DFT results

1. HfPt2Se6 (C2/m): HSEsol calculated band gap 0.98 eV
2. Co2NiGa3 (P4/mmm), -1.5% biaxial strain in the (001) plane: OFR2 DOS near E_F (about ±0.2 eV) 0.403 states/eV per atom, energy relative to the unstrained structure 0.892 meV per atom, mean in-plane normal stress in the tension-positive convention -1.084 GPa
3. SrMnP (P4/nmm), at 3 GPa: HSE06 hybrid DFT (remark: doubtful: the cell isn't fully relaxed) average volume per atom 21.5 Å^3/atom
4. NOClF4 (I4cm), at 1 GPa: rev-vdW-DF2 electron band mass 2.11 m_0
5. SmFe2C2 (I4/mmm): PBEsol+DMFT largest lasting magnetic moment of any d shell in the paramagnetic regime 0.132 Bohr magnetons, largest instantaneous d-electron local moment 1.690 Bohr magnetons, effective mass enhancement 1.207
6. rocksalt ScSe (Fm-3m), -1.5% biaxial strain parallel to (111): HSE06 hybrid DFT calculated band gap 0.00 eV
7. ordered Ta0.5Nb0.5Co2Mo (P-4m2): PET-OMat-S (machine-learned potential) compression modulus 195 GPa
8. KInS (Cmcm): DFT (PBEsol) average volume per atom 28.1 Å^3/atom
9. VNiSi (Pnma): HSE06 hybrid DFT Debye temperature from elastic constants 551.4 K
10. FeVSb2O8F2 (P-1): WC formation energy -1.64 eV/atom
11. Ru7Al (Fm-3m), shear strain of +6.75% between the [110] and [001] directions: N12 τ 12.01 GPa
12. ordered PbHf0.5Ti0.5O3 (P4/mmm): DD-RSH-CAM calculated smallest valence-to-conduction band gap at the same k-point 3.409 eV, median optical transition energy E_med 7.834 eV
13. TiMoReTe6 (P3m1): r2SCAN+rVV10 calculated band gap 0.00 eV
14. HfFeBC (P4/nmm): DFT (PBEsol) (remark: not the ground state) compression modulus 251 GPa
15. MnFePtCo (Imm2): BEEF-vdW magnetic moment per atom 0.00 Bohr magnetons per atom
16. La2Zn5Sn3 (P-4m2), lattice parameters set to La2Zn5Ga3 values: DFT (PBEsol) DOS near E_F (about ±0.2 eV) 0.332 states/eV per atom